clean (110) surface of RuAl, surface Ru atom (bonded to 6 Al and 4 Ru, and to C of the adsorbate; 0.1 Å above the adsorbate-free surface's top heavy atom; Ru-Al 2.53 to 2.67 Å, Ru-Ru 2.93 to 3.08 Å, Ru-adsorbate C 1.87 Å) beside reacted W(CO)6 (split into C4O4W (on Al and Ru) and 2 × CO (on Ru)), coverage 1.00 per nm² / PBEsol ΔSCF on r²SCAN+rVV10 geometries (remark: its lab check passed, but had no case like this; other products may be lower) / Ru 3d5/2 CLS relative to the substrate component: 0.52 eV